Crystal, Symmetry, Case, Method, Surface energy [J/m2]
Fe₅Ga₂Si, I4/mmm, (114) slab, r²SCAN, 1.5